Simulation summary

r2SCAN predicts that an O atom (bonded to 1 In and 2 Ga; 2.98 Å from the defect) at an O vacancy holding one H (charge -1; as H on metal; the missing O was bonded to 2 In, 1 Ga and 1 Zn; nearest metals In at 1.3 Å, In at 2.1 Å, Ga at 2.3 Å, Zn at 2.7 Å and Ga at 3.4 Å) in a-InGaZnO4 (cooling rate 3 K/ps) (remark: not checked against measurements; a learned potential made the glass; metals trap two of the electrons, and in HSE06 such forms are almost never as stable as charge +1; without the cell's charged background, about 0.2 eV higher per unit of positive charge; with the core hole its sign may differ) has a ΔEB(O 1s, initial state) with respect to the pristine-film O average of 0.36 eV and an initial-state O 1s core-level shift (CLS) from the same atom's binding energy in the pristine structure of 0.16 eV.
r2SCAN predicts that an O atom (bonded to 2 In and 1 Zn; 3.99 Å from the defect) at an O vacancy (charge +2; the missing O was bonded to 1 In and 3 Zn; nearest metals In at 2.0 Å, Zn at 2.4 Å, Zn at 2.4 Å, Zn at 2.5 Å and Zn at 3.1 Å) in amorphous phase of In-Ga-Zn-O with 1:1:4 cation stoichiometry (remark: not checked against measurements; a learned potential made the glass; without the cell's charged background, about 0.2 eV higher per unit of positive charge; with the core hole its sign may differ) has a ΔEB(O 1s, initial state) with respect to the pristine-film O average of -0.20 eV and an initial-state O 1s core-level shift (CLS) from the same atom's binding energy in the pristine structure of -0.04 eV.
r2SCAN predicts that an O atom (bonded to 1 In, 1 Ga and 2 Zn; 3.05 Å from the defect) at interstitial H (charge -1; as a hydroxyl; nearest metals Zn at 2.4 Å, Zn at 2.6 Å, Ga at 2.7 Å, In at 2.8 Å and In at 2.8 Å) in amorphous phase of In-Ga-Zn-O with 4:2:3 cation stoichiometry (remark: not checked against measurements; a learned potential made the glass; metals trap two of the electrons, and in HSE06 such forms are almost never as stable as charge +1; without the cell's charged background, about 0.2 eV higher per unit of positive charge; with the core hole its sign may differ) has a ΔEB(O 1s, initial state) with respect to the pristine-film O average of -0.08 eV and an initial-state O 1s core-level shift (CLS) from the same atom's binding energy in the pristine structure of -0.06 eV.
r2SCAN predicts that an O atom (bonded to 3 Ga; 3.88 Å from the defect) at interstitial H (charge -1; as H on metal; nearest metals Ga at 1.6 Å, Ga at 2.2 Å, Ga at 2.5 Å, Ga at 2.6 Å and Ga at 3.2 Å) in a-Ga2O3 (remark: not checked against measurements; a learned potential made the glass; usually not the lowest form at this charge; includes a lasting rearrangement of the glass; without the cell's charged background, about 0.2 eV higher per unit of positive charge; with the core hole its sign may differ) has a ΔEB(O 1s, initial state) with respect to the pristine-film O average of 0.05 eV and an initial-state O 1s core-level shift (CLS) from the same atom's binding energy in the pristine structure of -0.03 eV.
r2SCAN gives an O atom (bonded to 2 Ga and 1 Zn; 3.76 Å from the defect) at interstitial H (charge -1; as a hydroxyl; nearest metals Ga at 2.5 Å, Ga at 2.5 Å, Zn at 2.6 Å, Zn at 2.7 Å and Ga at 3.1 Å) in a-Ga-Zn-O (cation ratio Ga:Zn = 2:1) (remark: not checked against measurements; a learned potential made the glass; metals trap two of the electrons, and in HSE06 such forms are almost never as stable as charge +1; includes a lasting rearrangement of the glass; without the cell's charged background, about 0.2 eV higher per unit of positive charge; with the core hole its sign may differ) a ΔEB(O 1s, initial state) with respect to the pristine-film O average of 0.44 eV and an initial-state O 1s core-level shift (CLS) from the same atom's binding energy in the pristine structure of 0.02 eV.
r2SCAN predicts that an O atom (bonded to 1 Ga and 3 Zn; 3.22 Å from the defect) at an O vacancy holding two H (charge +2; as one H on metal and a hydroxyl; the missing O was bonded to 4 Zn; nearest metals Zn at 2.1 Å, Zn at 2.2 Å, Zn at 2.3 Å, Zn at 2.8 Å and Zn at 3.7 Å) in amorphous Ga-Zn oxide (Ga:Zn = 1:5) (remark: not checked against measurements; a learned potential made the glass; without the cell's charged background, about 0.2 eV higher per unit of positive charge; with the core hole its sign may differ) has a ΔEB(O 1s, initial state) with respect to the pristine-film O average of -0.10 eV and an initial-state O 1s core-level shift (CLS) from the same atom's binding energy in the pristine structure of -0.49 eV.
r2SCAN gives an O atom (bonded to 3 In; to 4 In without the defect; 1.77 Å from the defect) at interstitial H (charge +1; as a hydroxyl; nearest metals In at 2.4 Å, In at 2.7 Å, In at 2.8 Å, In at 2.9 Å and In at 3.3 Å) in a-In-Zn-O (cation ratio In:Zn = 2:1) (remark: not checked against measurements; a learned potential made the glass; without the cell's charged background, about 0.2 eV higher per unit of positive charge; with the core hole its sign may differ) a ΔEB(O 1s, initial state) with respect to the pristine-film O average of -0.44 eV and an initial-state O 1s core-level shift (CLS) from the same atom's binding energy in the pristine structure of -0.34 eV.
r2SCAN gives an O atom (bonded to 4 In; 2.28 Å from the defect) at interstitial H (charge +1; as a hydroxyl; nearest metals In at 2.5 Å, In at 2.5 Å, In at 2.6 Å, In at 2.7 Å and In at 2.8 Å) in a-In2O3 (remark: not checked against measurements; a learned potential made the glass; without the cell's charged background, about 0.2 eV higher per unit of positive charge; with the core hole its sign may differ) a ΔEB(O 1s, initial state) with respect to the pristine-film O average of -0.16 eV and an initial-state O 1s core-level shift (CLS) from the same atom's binding energy in the pristine structure of 0.04 eV.
r2SCAN gives an O atom (bonded to 2 In and 2 Zn; 2.42 Å from the defect) at interstitial H (charge -1; as a hydroxyl; nearest metals Zn at 2.3 Å, Zn at 2.4 Å, Zn at 2.8 Å, Zn at 2.8 Å and In at 2.8 Å) in amorphous In-Ga-Zn oxide (In:Ga:Zn = 5:1:6) (remark: not checked against measurements; a learned potential made the glass; it may ionize in a larger cell; metals trap two of the electrons, and in HSE06 such forms are almost never as stable as charge +1; includes a lasting rearrangement of the glass; without the cell's charged background, about 0.2 eV higher per unit of positive charge; with the core hole its sign may differ) a ΔEB(O 1s, initial state) with respect to the pristine-film O average of -0.26 eV and an initial-state O 1s core-level shift (CLS) from the same atom's binding energy in the pristine structure of -0.17 eV.
r2SCAN predicts that an O atom (bonded to 1 In, 1 Ga and 1 Zn; 3.76 Å from the defect) at an O vacancy holding one H (charge +1; as H on metal; the missing O was bonded to 2 In, 1 Ga and 1 Zn; nearest metals In at 2.1 Å, In at 2.2 Å, Ga at 2.2 Å, Zn at 2.6 Å and Zn at 3.6 Å) in amorphous phase of In-Ga-Zn-O with 1:3:2 cation stoichiometry (remark: not checked against measurements; a learned potential made the glass; without the cell's charged background, about 0.2 eV higher per unit of positive charge; with the core hole its sign may differ) has a ΔEB(O 1s, initial state) with respect to the pristine-film O average of -0.16 eV and an initial-state O 1s core-level shift (CLS) from the same atom's binding energy in the pristine structure of -0.03 eV.
r2SCAN gives an O atom (bonded to 3 In; 3.82 Å from the defect) at an O vacancy holding one H (charge -1; as H on metal; the missing O was bonded to 2 In and 2 Zn; nearest metals In at 1.3 Å, In at 1.7 Å, In at 2.8 Å, Zn at 3.8 Å and Ga at 3.8 Å) in amorphous phase of In-Ga-Zn-O with 3:1:2 cation stoichiometry (remark: not checked against measurements; a learned potential made the glass; metals trap two of the electrons, and in HSE06 such forms are almost never as stable as charge +1; without the cell's charged background, about 0.2 eV higher per unit of positive charge; with the core hole its sign may differ) a ΔEB(O 1s, initial state) with respect to the pristine-film O average of -0.17 eV and an initial-state O 1s core-level shift (CLS) from the same atom's binding energy in the pristine structure of 0.08 eV.
r2SCAN gives an O atom (bonded to 2 In, 1 Ga and 1 Zn; 3.94 Å from the defect) at an O vacancy (charge 0; the missing O was bonded to 1 In, 1 Ga and 2 Zn; nearest metals Zn at 1.6 Å, Zn at 1.7 Å, In at 2.1 Å, Ga at 2.9 Å and Ga at 3.7 Å) in amorphous phase of In-Ga-Zn-O with 1:1:2 cation stoichiometry (remark: not checked against measurements; a learned potential made the glass; includes a lasting rearrangement of the glass; with the core hole its sign may differ) a ΔEB(O 1s, initial state) with respect to the pristine-film O average of 0.18 eV and an initial-state O 1s core-level shift (CLS) from the same atom's binding energy in the pristine structure of -0.01 eV.
r2SCAN predicts that an O atom (bonded to 1 In, 1 Ga and 2 Zn; 3.87 Å from the defect) at interstitial H (charge +1; as a hydroxyl; nearest metals Ga at 2.5 Å, Ga at 2.5 Å, In at 2.6 Å, Ga at 2.7 Å and In at 3.1 Å) in amorphous phase of In-Ga-Zn-O with 2:2:1 cation stoichiometry (remark: not checked against measurements; a learned potential made the glass; without the cell's charged background, about 0.2 eV higher per unit of positive charge; with the core hole its sign may differ) has a ΔEB(O 1s, initial state) with respect to the pristine-film O average of 0.35 eV and an initial-state O 1s core-level shift (CLS) from the same atom's binding energy in the pristine structure of 0.06 eV.
r2SCAN predicts that an O atom (bonded to 3 In and 1 Ga; 2.75 Å from the defect) at an O vacancy (charge 0; the missing O was bonded to 2 In and 1 Ga; nearest metals Ga at 1.6 Å, In at 2.2 Å, In at 2.6 Å, Ga at 3.0 Å and In at 3.6 Å) in a-In-Ga-O (cation ratio In:Ga = 3:1) (remark: not checked against measurements; a learned potential made the glass; with the core hole its sign may differ) has a ΔEB(O 1s, initial state) with respect to the pristine-film O average of 0.26 eV and an initial-state O 1s core-level shift (CLS) from the same atom's binding energy in the pristine structure of -0.01 eV.
r2SCAN gives an O atom (bonded to 2 In, 1 Ga and 1 Zn; 3.04 Å from the defect) at interstitial H (charge -1; as a hydroxyl; nearest metals In at 2.7 Å, In at 2.8 Å, In at 2.9 Å, Ga at 2.9 Å and Ga at 2.9 Å) in amorphous phase of In-Ga-Zn-O with 2:1:1 cation stoichiometry (remark: not checked against measurements; a learned potential made the glass; metals trap two of the electrons, and in HSE06 such forms are almost never as stable as charge +1; includes a lasting rearrangement of the glass; without the cell's charged background, about 0.2 eV higher per unit of positive charge; with the core hole its sign may differ) a ΔEB(O 1s, initial state) with respect to the pristine-film O average of 0.00 eV and an initial-state O 1s core-level shift (CLS) from the same atom's binding energy in the pristine structure of 0.03 eV.
r2SCAN gives an O atom (bonded to 3 Zn; 3.62 Å from the defect) at interstitial H (charge -1; as a hydroxyl; nearest metals Ga at 2.3 Å, Zn at 2.4 Å, Zn at 2.7 Å, Zn at 2.8 Å and In at 3.0 Å) in amorphous In-Ga-Zn oxide (In:Ga:Zn = 1:3:6) (remark: not checked against measurements; a learned potential made the glass; metals trap two of the electrons, and in HSE06 such forms are almost never as stable as charge +1; without the cell's charged background, about 0.2 eV higher per unit of positive charge; with the core hole its sign may differ) a ΔEB(O 1s, initial state) with respect to the pristine-film O average of -0.67 eV and an initial-state O 1s core-level shift (CLS) from the same atom's binding energy in the pristine structure of 0.19 eV.